CeNiBi in F-43m, No. 216 / r2SCAN / modulus of elasticity in shear 43 GPa / elastic modulus 110 GPa